DFT results

1. rhombohedral Sr₂LaNbO₆ (R3̄, no. 148): r2SCAN total (electronic + ionic) dielectric constant 61.4 [measured: Sr(La0.5Nb0.5)O3 (alloy, P21/c): static permittivity = 27.5 (ceramic, at 8.3 GHz)]
2. rhombohedral WRu₃C₄ (R3m, no. 160): HSE06 (remark: without LO-TO splitting) ω_max(Γ) 785 cm^-1
3. cubic La₆Al₂CO (Fm3̄m, no. 225): PET-OMAD-S (machine-learned potential) VRH shear modulus G 26.76 GPa, Young's modulus E in the Hill approximation 69.92 GPa, highest Γ-point phonon frequency of the simulation cell 350.8 cm^-1, VRH Poisson's ratio 0.306, polycrystalline longitudinal sound velocity 4.068 km s⁻¹, polycrystalline shear wave velocity 2.150 km s⁻¹
4. triclinic Hg₃Mg₂Zn₂Se₇ (P1, no. 1): r2SCAN hole effective mass (harmonic mean over directions) 0.262 m_e, highest Γ-point phonon frequency of the simulation cell 287.2 cm^-1, ΔE_mix vs. R3 Hg₃Zn₄Se₇ and R3 Hg₃Mg₄Se₇ 2.610 meV/atom
5. trigonal Zr₂TiHfN₄ (P3m1, no. 156): PBEsol (remark: without LO-TO splitting) ω_max(Γ) 666 cm^-1
6. orthorhombic IrPtGeSi (Pmc2₁, no. 26): HSE06 (remark: doubtful: it includes the strain energy of another functional's geometry) formation enthalpy -0.74 eV per atom
7. Mg2Cu3Sb (R-3m): r2SCAN V/N 16.3 Å³ per atom
8. Sn2Se3Te (P3m1): r2SCAN+D3(BJ) (remark: without LO-TO splitting) ω_max(Γ) 246 cm^-1
9. hexagonal BaMgPH (P6₃mc, no. 186), ε_biax = -2% in the (0001) plane: r2SCAN computed E_gap 1.38 eV
10. ScNi2Pb (Fm-3m): r2SCAN D_calc 9.791 g/cm^3, average nearest-neighbor distance 2.730 Å, a-axis lattice constant 6.305 Å, ⟨dNN⟩ (Ni site, 8-fold coordination) 2.730 Å
11. monoclinic Sr₂ZrTiO₆ (C2/m, no. 12), ε_biax = -0.8% in the (001) plane: PBE0 computed minimum vertical band gap 5.014 eV
12. monoclinic Al₅N₂Sb₂P (Cm, no. 8): HSE06 density of states within about 0.4 eV of the Fermi energy 0.125 states/eV per atom
13. cubic CrSn₄ (Im3̄m, no. 229), lattice parameters set to CrAl₄ values: r2SCAN average nearest-neighbor distance 2.452 Å, ⟨dNN⟩ (Sn site, 2-fold coordination) 2.452 Å
14. TaVIr2O8 (Immm), -1% biaxial strain in the (001) plane: r2SCAN V/N 10.6 Å³ per atom
15. Zr2Ir2BiSb (P-4m2): PET-OMAD-S (machine-learned potential) elastic stiffness constant C44 52.83 GPa, VRH Poisson's ratio 0.336, polycrystalline longitudinal sound velocity 4.233 km s⁻¹, polycrystalline shear wave velocity 2.106 km s⁻¹, θD from the mean sound velocity 253.8 K
16. triclinic LuMoO₄F (P1̄, no. 2): PBEsol total (electronic + ionic) dielectric constant 8.1
17. tetragonal YZn₃Ga₄ (P4/mmm, no. 123): PET-OMat-S (machine-learned potential) formation enthalpy -0.23 eV per atom
18. orthorhombic NaAgS (Cmme, no. 67): PBEsol+D3(BJ) formation enthalpy -0.60 eV per atom
19. HfSeH2 (Pmn21), +2% uniaxial strain along [100]: r2SCAN V/N 12.1 Å³ per atom
20. monoclinic Ba₄PtP (P2/m, no. 10): PBEsol lowest optical phonon frequency at Γ (imaginary shown as negative) 44.90 cm^-1
21. triclinic Ca₆Al₃GaAs₈ (P1, no. 1): r2SCAN V/N 24.2 Å³ per atom
22. monoclinic Ca₅NbO₆ (C2/m, no. 12), [100] axis strained uniaxially by +1.2%: HSE06 (remark: doubtful: this method may have relaxed the cell to another structure than the given one) density of states within about 0.4 eV of the Fermi energy 0.211 states/eV per atom
23. triclinic H₂AlCl₅ (P1, no. 1): r2SCAN+D3(BJ) formation enthalpy -1.19 eV per atom
24. TiMoN (Imma): PBEsol bulk modulus 232 GPa